Calculated properties

Compound, Symmetry, System, Theory, Remark, Result
adsorbate-free 4H-SiC(11-20) surface, -, "O atom (bonded to H and C) of intact adsorbed acetic acid, coverage = 0.93/nm2", r²SCAN on r²SCAN+rVV10 geometries, "at best metastable, as a reacted form is lower", "Bader charge of O (ground state) -1.15 e; Bader charge of O (with the core hole, counting its charge) -0.73 e; adsorbate's gain of Bader electrons with the core hole (which overstates the charge transfer) 0.31"
Hf2Si2O5N2 in the amorphous state, -, "reaction Si-O + HBr → Si-Br + H-O of one molecule with one Si-O bond, scission of one 1.61 Å bond chosen for its low-lying transition state, with 3 O and 1 N around the attacked silicon and 2 Si subtending 176° at the leaving oxygen", PBE0-D3(BJ) on r²SCAN+rVV10 geometries, "barely checked against measurements; a learned potential made the glass; probably about 0.2 eV too low, to judge by coupled cluster on molecules; the search is unsure in glasses with a metal; the attacked bond doesn't fully break", transition-state energy (relative to the free gas and the empty glass) 1.07 eV
m-hafnium(IV) oxide, -, "H_i–Zr_Hf pair, charge 0, spin 1/2, about C1 symmetry, nucleus: Hf with 7 O at 2.05 to 2.25 Å, 3.34 Å from the atom with the most spin", DD-PBE0 on HSE06 geometries, this charge is never the stable one, net spin on the atom (in its Voronoi cell) 0.026 electrons
zinc-blende GaAs, F-43m, "N on As's site next to interstitial H, charge 0, spin 1/2, about C3v symmetry, nucleus: H with 1 N at 1.04 Å, part of the defect, 2.19 Å from the atom with the most spin", DD-PBE0 on HSE06 geometries, -, isotropic ¹H hyperfine coupling a -19.1 MHz; axial ¹H hyperfine coupling b (A∥ = a + 2b) 19.7 MHz; net spin on the atom (in its Voronoi cell) 0.184 electrons
monoclinic zirconium(IV) oxide, P2_1/c, "vanadium on the Zr site, net magnetization 1 μB (q = 0), 2 μB (q = -1)", DD-r²SCAN, "the carrier changes its orbital on the way; the host also self-traps holes; from an extrapolated curve; such barriers missed their lab check, and real ones can be far lower", classical capture barrier from the configuration-coordinate curves (hole capture at charge -1) 1.02 eV
elemental silicon, -, "Sb_Si–Pt_Si pair, charge 0, spin 1/2, about Cs symmetry, nucleus: Si with 4 Si at 2.35 to 2.37 Å, 5.94 Å from the atom with the most spin, mean of 2 alike", r²SCAN on HSE06 geometries, the isotropic part lacks core polarization, isotropic ²⁹Si hyperfine coupling a -24.7 MHz; axial ²⁹Si hyperfine coupling b (A∥ = a + 2b) -2.61 MHz
diffusion of the pair of substitutional Al and a vacancy on Si sites in bulk MnP-type NiSi, -, -, r²SCAN, not checked against measurements, migration barrier 1.44 eV
hydroxylated anatase TiO2(001) surface (4.7 terminal OH/nm²), -, "O atom (bonded to H and C; donating an H bond to O) of intact adsorbed EtCOOH, coverage = 0.78/nm2", r²SCAN+rVV10, the real surface's full reconstruction is left out, bond length O-H 1.10 Å; bond length O-C 1.27 Å; hydrogen-bond length from H to its acceptor (donated to O) 1.34 Å; height above the adsorbate-free surface's top heavy atom 1.6 Å
indiffusion of atomic nitrogen at the aluminum/rhodium-terminated RhAl(110) surface, -, "1.3 N/nm², most stable surface site → most stable subsurface site within the top 2.15 Å", r²SCAN+rVV10 + harmonic transition-state theory on rescaled rev-vdW-DF2 geometries and vibrations, not checked against measurements, log10 of the rate constant in s⁻¹ (200 °C) -9.4; log10 of the rate constant in s⁻¹ (300 °C) -5.5; log10 of the rate constant in s⁻¹ (400 °C) -2.8
Rh(EtCp)(cod) adsorbed on Rh(211) precovered with 7.3 CO per nm², -, "1.78 nm² cell, cod: 1,5-cyclooctadiene", rev-vdW-DF2, -, shortest bond from adsorbate Rh to surface Rh 2.74 Å; shortest bond from adsorbate C to surface Rh 2.17 Å; longest C-C bond length within the adsorbate 1.55 Å; longest Rh-C bond length within the adsorbate 2.49 Å
hydroxylated cubic bixbyite In2O3(111) with 3.4 bridging OH groups per nm², -, "reaction (O)2InMe* + H2O → (O)2In(OH)* + CH4 (co-reactant's ligand exchange; following O-H* + InMe3 → O-InMe2* + CH4 and then O-H* + O-InMe2* → (O)2InMe* + CH4; the grafted In is bonded to three O of the surface), surface supercell of 1.78 nm²", HSE06-D3(BJ)//r²SCAN+rVV10, not checked against measurements, "adsorption energy before reaction (negative if bound) -0.93 eV; reaction energy (from the separated reactants to the separated products) -0.15 eV; reaction energy (from the separated reactants to the adsorbed products, before desorption) -0.35 eV; desorption energy of the gaseous product 0.20 eV"
lone cesium atom on a free-standing one-layer InSe membrane with one missing Se atom in the top face, -, "relaxed adsorption configuration, approached from below", r²SCAN+rVV10, this method missed its lab check, height above the sheet's mid-plane -5.35 Å
clean (110) face of InSb, -, "reaction Sb(CH3)3(g) → Sb(CH3)2* + CH3* (dissociative adsorption; Sb(CH3)2 goes to the Sb atom and CH3 to the In atom) at two bonded surface atoms (bare In and bare Sb), surface supercell of 1.80 nm²", r²SCAN+rVV10, this method missed its lab check on barriers, activation barrier (from the adsorbed state) 1.79 eV; transition-state energy (relative to the separated reactants) 0.82 eV; reverse barrier 1.67 eV
protolytic elimination of HF from SiF4 + (CH3)2NNH2 to form SiF3NHN(CH3)2 in the gas phase, -, -, ωB97X-D3(BJ), -, reaction entropy at 298 K and 1 bar -10.4 J/(mol K); zero-point contribution to the reaction enthalpy -9.9 kJ/mol
hexagonal elemental ruthenium, P6_3/mmc, "substitutional-interstitial Al-N pair (Al on the Ru site), 96 atoms in the defect-free supercell", PBEsol on rescaled r²SCAN geometries, "not checked against measurements; the interaction reaches far, so further shells and periodic images may matter", "binding energy (of the most stable configuration found, positive if they attract) 0.397 eV"
monolayer PtSe2 on a polar monolayer of CuGaP2Se6, -, "√3×√3 on 1×1 cells, rotated by 30°, the polar layer strained to fit, the polar layer's dipole towards PtSe2, which lies on its side with the Cu", optB86b-vdW, not checked against measurements, conduction band offset (PtSe2's edge minus the polar layer's) 0.099 eV; conduction band edge of PtSe2 relative to the vacuum below the polar layer -4.823 eV